Simulation summary

compound; symmetry; case; theory; remark; result
5-atom Ir cluster on the bare AlN(10-10) surface; -; unreacted with the surface; r2SCAN+rVV10; "this method missed its lab check; a larger cell may hold a lower, longer shape"; energy of the heaped or upright form less the flat-lying form 0.00 eV
gas-phase reaction Al(N(CH3)2)2Cl → Al(N(CH3)2)2 + Cl; -; -; ωB97M(2)//PBE0-D3(BJ); not checked against measurements; reaction enthalpy at 298 K 508.3 kJ/mol
fluorine-modified β-Si3N4(10-10), obtained from the clean surface by replacing 1.5 N/nm² with 3 F apiece; -; surface unit cell of 1.32 nm²; r2SCAN+rVV10; "a rebuilt layer, which a real surface needn't reach; from a provisional projection"; "mean ICOHP of the intact back bonds to N before the modification (surface Si bonded to 1 F of the added atoms) -8.17 eV; mean ICOHP of the intact back bonds to N after the modification (surface Si bonded to 1 F of the added atoms) -8.58 eV"
Cu2O(100) with bridging OH at an areal density of 5.6/nm², standing in for copper's native oxide; -; reaction O-H* + MoCl5 → O-MoCl4* + HCl, 1.43 nm² surface unit cell; HSE06-D3(BJ)//r2SCAN+rVV10; "r2SCAN+rVV10 missed its lab check on barriers; a lower path may exist; its electronic state is in doubt"; transition-state energy (relative to the separated reactants) -2.00 eV
formation of H2O and Ge(OH)(GeH3)2(SiH3) from H2O2 and GeH(GeH3)2(SiH3) in aqueous solution; -; 1 M in pure H2O, no dissociation, no explicit solvent waters; ωB97M-V/SMD//B3LYP-D4; checked against only a few measurements; "Gibbs energy of reaction at 25 °C -345.9 kJ/mol; electronic energy of reaction -361.6 kJ/mol"
gaseous Ir(C5Me5)(CO); -; name: carbonyl(pentamethylcyclopentadienyl)iridium; B2GP-PLYP-D3(BJ)//ωB97X-D3(BJ); not checked against measurements; anion vertical detachment energy 1.69 eV
cerium-doped HfO2, monoclinic P21/c polymorph, 6.25% cation-site doping; -; epitaxially strained to the (001) plane of the polar phase at +3% biaxial strain, in its own lowest-energy orientation, single Hf30Ce2O64 SQS; r2SCAN+rVV10; not checked against measurements; computed band gap (counting any defect levels) 2.4 eV
O vacancy near the amorphous HfO2/amorphous In2O3 interface; -; 0.6 Å into the amorphous In2O3 from interface 1, total charge +1, reaction: H in the O vacancy → the vacancy + H on a nearby anion; HSE06 + transition-state theory with a kT/h prefactor; "one path at one site in one model; an end point may not be fully relaxed; not checked against measurements"; "log10 of the zero-point-corrected forward rate per second (at 125 °C) -1.0; log10 of the zero-point-corrected forward rate per second (at 400 °C) 4.9"
otherwise H-saturated 4H-SiC(0001); -; reaction C3H8(g) → CH(CH3)2* + H* (dissociative adsorption) at two neighbouring top atoms (bare Si and bare Si), surface cell area 0.98 nm²; ωB97M-V//r2SCAN+rVV10; "r2SCAN+rVV10 missed its lab check on barriers; a higher saddle may lie on the way; a spin crossing wasn't calculated; its electronic state is in doubt"; transition-state energy (relative to the separated reactants) 0.33 eV
Ge (Fd-3m) with Sn on 0.781% of the Ge sites (3.4×10²⁰ cm⁻³); -; periodic array of neutral dopants, at the undoped r2SCAN lattice, no spin-orbit coupling, conduction band edge taken at L; HSE06 on r2SCAN geometries; not checked against measurements; dopant scattering potential for electrons (rms matrix element times cell volume, between states 0.96 Å⁻¹ apart and 0.02 eV from the band edge) 54 eV Å³
polar orthorhombic (Pca21) ZrO2 with La on 3.12% of the cation sites, Gd on 3.12% of the cation sites and compensating vacancies on 1.56% of the O sites; -; stress-free, one quasi-random Zr30LaGdO63 cell, uniform polarization reversal with oxygen crossing the cation planes, through Pbcm; DFT-LDA; not checked against measurements; "switching barrier 123.5 meV per formula unit; energy of the reversed state relative to the start, with the dopants left in place -3.1 meV per formula unit; spontaneous polarization (half the charge switched along c) 65.3 μC/cm²"
gas-phase dissociation RhCp(SMe2)⁺ → Rh(SMe2)⁺ + Cp; -; -; ωB97M-V//ωB97X-D3(BJ); not checked against measurements; dissociation energy at 0 K 3.46 eV
amorphous Al2O3 surface at a coverage of 7.2 F atoms per nm²; -; intact adsorbed NH3, areal coverage of 0.90 per square nanometer; r2SCAN on r2SCAN+rVV10 geometries; "one small patch, and a learned potential made the glass; the surface is metastable, as it has a lower form; a bond of the surface opens"; shift of the vacuum level by the adsorbate (relative to the adsorbate-free surface) -0.77 eV
NbN; P-6m2; Ru migration by the vacancy mechanism, on Nb's site, paired with a vacancy of Nb; RPBE on r2SCAN geometries; not checked against measurements; solute-vacancy binding energy (positive if they attract) 1.06 eV
the reaction OH* → H* + O* on Ni/Si-terminated NiSi(010) (axes b < a < c); -; -; rev-vdW-DF2; -; "O-H distance in the transition state (breaking bond) 1.37 Å; magnitude of the transition state's imaginary frequency (rigid slab) 1322 cm-1; net Bader charge on the adsorbate in the transition state -1.25 e; zero-point correction to the forward barrier -0.18 eV"
disordered RuO2 layer on Ru(0001), with 3.8 OH per nm² (a model of ruthenium's native oxide); -; tricarbonyl(trimethylenemethane)ruthenium adsorbed, at a gas pressure of 10 Pa, in a 1.57 nm² simulation cell; transition-state theory on rev-vdW-DF2//r2SCAN+rVV10; "not checked against measurements; includes a change of the surface's moments; its electronic state is in doubt; one patch of a glass that a learned potential made; the adsorbed molecule has a nearly broken bond"; log10 of the equilibrium fractional coverage by the intact molecule, ignoring reactions (250 °C) -10.6
otherwise Cl-terminated Si(001)-(2×1); -; reaction SiH2Br2(g) → SiH2Br* + Br* (dissociative adsorption) at the two atoms of one dimer (bare Si and bare Si), 2.36 nm² surface cell; r2SCAN+rVV10; -; "change in the cell's outward dipole (at the transition state, from the surface before the step) 0.03 e Å; Hirshfeld charge of the reacting Br atom (at the transition state) 0.10 e; change in the cell's outward dipole (with the products adsorbed, from the surface before the step) -0.03 e Å"
Mo(CO)(NO)* fragmentation step giving Mo(CO)* + NO* on an Mo(110) slab; -; -; optB88-vdW//rev-vdW-DF2; "the same calculation in rev-vdW-DF2 missed its lab check; the saddle has no imaginary mode on a rigid slab; an earlier saddle may be higher"; activation barrier from the adsorbed reactant 0.73 eV
amorphous InGaZnO4 of low density (5.24 g/cm³); -; O atom (neighbours In at 2.13 Å (which has 5 O), In at 2.15 Å (6 O), In at 2.16 Å (6 O)), defect-free, quenched sample 2, 1 eV broadening, energy scale calibrated to ZnO's measured peak; LAK with a full core hole on r2SCAN geometries; "such values missed their lab check; a learned potential made the glass"; "onset of the O K-edge absorption (where the cross-section reaches 0.25 Mb) 531.33 eV; centroid of the O K-edge absorption (over 528 to 548 eV) 538.14 eV; peak energy of the O K-edge absorption (1st of 3 peaks) 533.3 eV; peak energy of the O K-edge absorption (2nd of 3 peaks) 538.3 eV; peak energy of the O K-edge absorption (3rd of 3 peaks) 543.8 eV"
amorphous indium gallium zinc oxide with an atomic ratio of In:Ga:Zn = 5:1:6; -; O atom (neighbours Zn at 1.97 Å (which has 4 O), Zn at 2.02 Å (4 O), In at 2.11 Å (5 O), Zn at 2.12 Å (5 O)), quenched, defect-free, sample ID 1, 1 eV broadening applied, energy calibrant: measured ZnO peak; LAK with a full core hole on r2SCAN geometries; "such values missed their lab check; a learned potential made the glass"; "onset of the O K-edge absorption (where the cross-section reaches 0.25 Mb) 531.50 eV; centroid of the O K-edge absorption (over 528 to 548 eV) 538.45 eV; peak energy of the O K-edge absorption (1st of 3 peaks) 533.6 eV; peak energy of the O K-edge absorption (2nd of 3 peaks) 537.6 eV; peak energy of the O K-edge absorption (3rd of 3 peaks) 540.8 eV"
single W adatom on a free-standing pristine hexagonal SiO2 bilayer; -; at the top of the penetration barrier; r2SCAN+rVV10; the top is a crossing of two electronic states; deformation energy of the sheet 0.41 eV
H_i defect in amorphous In-Zn oxide, cation ratio In:Zn = 1:2; -; 156-atom model no. 4, EF = E_CBM, chemical potential from ½H2; DD-PBE0; "a learned potential made the glass; not checked against measurements; includes a lasting rearrangement of the glass"; formation energy at the most stable site (charge -1, as a hydroxyl beside two trapped electrons) 0.07 eV
the gas-phase dissociative ionization e⁻ + Re(O)Me → ReO + CH3⁺ + 2 e⁻; -; -; CCSD(T)//ωB97X-D3(BJ); "not checked against measurements; some of this molecule's thresholds have a large triples correction; a ground state's spin is unsure; lacks the spin-orbit correction"; thermochemical threshold energy at 0 K 12.87 eV
methylated amorphous SiO2 (a model of SiOCH), with 2.8 Si-CH3 and 1.4 OH per nm²; -; "reaction O-H* + HfCl4 → O-HfCl3* + HCl at a full inhibitor layer of acetic acid (bound by AcOH + OH* → C2H3O2* + H2O; 0.7 per nm²), 1.45 nm² cell"; r2SCAN+rVV10; "one patch of a glass that a learned potential made; the slab may have a lower form"; "Bader charge of the reacting O atom at the transition state -1.48 e; Bader charge of the reacting H atom at the transition state 0.45 e; Bader charge of the reacting Hf atom at the transition state 2.48 e; Bader charge of the reacting Cl atom at the transition state -0.48 e"
CaRh2Ge2; I4/mmm; r2SCAN structure; HSE06 + Boltzmann transport with a constant mean free path; "the same calculation in r2SCAN missed its lab check; the mean Hall coefficient's sign depends on the scattering that is assumed"; "ordinary weak-field Hall coefficient at 295 K (negative if electron-like) (field along a) 2.35 ×10⁻¹⁰ m³/C; ordinary weak-field Hall coefficient at 295 K (negative if electron-like) (field along c) -3.16 ×10⁻¹⁰ m³/C; ordinary weak-field Hall coefficient at 295 K (negative if electron-like) (averaged over directions) 0.513 ×10⁻¹⁰ m³/C"
scission of chemisorbed SiH3SiH2 into adsorbed SiH3 and adsorbed SiH2 on CsCl-type RuSi(110) with Ru/Si termination; -; -; harmonic transition-state theory on r2SCAN+rVV10//rev-vdW-DF2; the same calculation in rev-vdW-DF2 missed its lab check on barriers; log10 of the backward rate constant in s⁻¹ (300 °C, per site at unit coverages) 7.1
rhombohedral CaSi2; R-3m, rhombohedral; Si-on-Ca antisite; PBEsol + dilute-defect thermodynamics with r2SCAN vibrations; not checked against measurements; "log10 of the equilibrium concentration per lattice site at 400 °C (stoichiometric crystal) -8.2; log10 of the equilibrium concentration per lattice site at 400 °C (0.2 at.% excess Ca) -23.1; log10 of the equilibrium concentration per lattice site at 400 °C (0.2 at.% excess Si) -2.7"
intact Al–O bond near the amorphous Al2O3/amorphous In3GaZn2O8 interface; -; 0.0 Å into the amorphous Al2O3 from interface 1, total charge 0, reaction: among the atoms of Al-O + HF, a step that breaks Zn-O, Zn-O, O-H, O-Al and Al-O and forms Ga-O, Zn-O, Zn-O, Zn-O, O-H and Al-O; HISS; "one path at one site in one model; may include a change elsewhere in the stack; not checked against measurements"; "energy of the initial state relative to the neutral site alone and HF in the gas 0.12 eV; energy of the final state relative to the neutral site alone and HF in the gas -0.08 eV"
excess Mg atom dissolved in P-doped SiO2 glass with P:Si of 1:8; -; ensemble mean over amorphous models, lowest-energy site in each; HSE06 on r2SCAN geometries; "not checked against measurements; the glass is a bond-switching model"; transition level above valence band (+2/0) 3.47 eV
gas-phase dissociative ionization e⁻ + SbEtCl2 → SbEtCl + Cl⁺ + 2 e⁻; -; -; PBE0-D3(BJ)//ωB97X-D3(BJ); not checked against measurements; thermochemical threshold energy at 0 K 16.44 eV
HfO2 with an amorphous structure; -; one He atom, at the bottleneck of one simulation cell, within a ring of 3 Hf and 3 O, centered 1.62 Å from the nearest atom of the unperturbed glass, shortest contact He···O 1.94 Å; rev-vdW-DF2 on r2SCAN+rVV10 geometries; "not checked against measurements; a learned potential made the glass"; "barrier to permeation (highest point of the easiest path through the glass, relative to the free gas) 2.25 eV; barrier to diffusion (highest point of the easiest path through the glass, relative to the lowest site) 1.57 eV"
F on O's site in amorphous In-Zn oxide (In:Zn = 5:1); -; at an O site originally bonded to In at 2.04 Å, In at 2.11 Å, In at 2.15 Å, Fermi level at the conduction band minimum, against ½F2 and ½O2; r²SCAN; "a learned potential made the glass; not checked against measurements; one site in one model"; formation energy (charge +1) -1.93 eV